Formula, System, Theory, Remark, Result
gas-phase reaction Sn(NMe2)2(OiPr)2 → Sn(NMe2)(OiPr)2 + NMe2, -, a collision-limit estimate on PBE0-D3(BJ), not checked against measurements, upper bound on log10(k∞/s⁻¹) at 200 °C -3.0; upper bound on log10(k∞/s⁻¹) at 300 °C 1.2; upper bound on log10(k∞/s⁻¹) at 400 °C 4.1
a-In–Ga–Zn–O with cation ratio In:Ga:Zn = 1:3:6, "Zn atom (bonded to 5 O; 2.66 Å from the defect) at interstitial H (charge +1; as a hydroxyl; nearest metals Zn at 2.5 Å, Zn at 2.7 Å, In at 2.7 Å, Zn at 2.7 Å and Ga at 2.8 Å)", HSE06 on r²SCAN geometries, such values missed their lab check; a learned potential made the glass; includes a lasting rearrangement of the glass, ⁶⁷Zn C_Q -26.9 MHz
gaseous GeCl(OEt), name: chloro(ethoxo)germanium, CCSD(T)//ωB97X-D3(BJ), not checked against measurements, first vertical ionization energy 10.27 eV; first adiabatic ionization energy 9.59 eV; vertical electron affinity (VEA) 0.44 eV; adiabatic EA 0.78 eV; anion vertical detachment energy 1.24 eV
amorphous InGaZnO4 quenched at 3 K/ps, "O atom (bonded to 2 In, 1 Ga and 1 Zn; 3.57 Å from the defect) at an O vacancy holding one H (charge -1; as H on metal; the missing O was bonded to 3 In; nearest metals In at 1.9 Å, In at 1.9 Å, In at 2.0 Å, Zn at 2.9 Å and Ga at 3.5 Å)", r²SCAN, "not checked against measurements; a learned potential made the glass; metals trap two of the electrons, and in HSE06 such forms are almost never as stable as charge +1; includes a lasting rearrangement of the glass; without the cell's charged background, about 0.2 eV higher per unit of positive charge; with the core hole its sign may differ", "O 1s binding energy shift in the initial-state approximation, relative to the O mean in the pristine film 0.16 eV; initial-state O 1s core-level binding energy shift relative to the same atom in the defect-free structure -0.01 eV"